Calculated properties

compound; space group; functional; λ_dip (reflectance) [nm]; reflectance at the dip minimum [%]
AlNi5Sc6; Cmmm, no. 65; r²SCAN; 610; 36
CaSbS3; Pnma, no. 62; r²SCAN; 520; 27
AlYSi; Cmcm, no. 63; r²SCAN; 550; 51
CuPt2Ca4; R-3m, no. 166; r²SCAN; 690; 49
Zn3Ni2Ca2; C2/m, no. 12; r²SCAN; 480; 49
Ga4Au3Ba; P4/mmm, no. 123; r²SCAN; 740; 67
RhLa2Ge3; P6/mmm, no. 191; r²SCAN; 420; 41
GaCo2Sr; P6_3/mmc, no. 194; r²SCAN; 580; 44
TiRhCuZn; F-43m; r²SCAN; 480; 47
RhCeAsN; P4/nmm, no. 129; r²SCAN; 460; 38
AlIrCa2; R3m, no. 160; r²SCAN+rVV10; 610; 36
Ag3CuSc4; P4/mmm, no. 123; r²SCAN; 520; 31